First-principles data

TiNbMoAl$_{2}$ in P-1; r²SCAN; mean distance from Nb to its 14 nearest neighbours: 2.947 Å
cubic Y$_{2}$O$_{3}$ in Ia-3; HSE; computed widest gap near the Fermi level: 5.685 eV; computed gap between filled and empty levels: 5.685 eV; vs observed: band gap = 5.6 eV (cubic)
VW$_{2}$Si$_{6}$ in C222; r²SCAN+SOC (remark: doubtful: it includes the strain energy of another functional's geometry); formation energy: -0.3 eV per atom
HfNb2TiO8 in Imm2, (100) surface, 10.1 Å film; GGA-PBEsol (remark: doubtful: a label or description may not fit the structure that was computed); work function: 4.0 eV
In2GaPSb2 in I-4m2, (100) surface, 8.7 Å film; r²SCAN; mean distance to the nearest neighbour: 2.605 Å; distance between the film's outermost nuclei: 7.255 Å; shortest distance between two atoms: 2.520 Å
Ca$_{2}$AsH in P4/nmm; N12; formation energy: -0.8 eV per atom
AuSn2Sb in R3m, (11-20) surface, 4.1 Å film; HSE; computed band gap: 0.0 eV
TiCoAl in I4mm, (100) facet, film thickness 4.2 Å; r²SCAN; magnetic moment: 0.6 μB per atom
Mo$_{3}$VS$_{6}$Se$_{2}$ in Cm, neutral molybdenum vacancy (next to 2 S and 4 Se), 24 atoms per supercell, pure elements as reference; HSE06+D3(BJ) (remark: doubtful: it includes the strain energy of another functional's geometry); formation energy: 6.3 eV
Ca$_{2}$CdBi$_{2}$ in Cmc2$_{1}$, (100) facet, film thickness 9.5 Å; HSE; electron affinity: 3.5 eV
YSc2Sb3 in I4/mmm, (100) surface, 4.2 Å film; r²SCAN; surface energy: 0.9 J/m²
Sr$_{2}$NiO$_{3}$Cl, (100)-cut slab, around 8 angstroms thick, outermost nickel swapped out for vanadium; GGA-PBEsol; magnetic moment: 0.2 μB per atom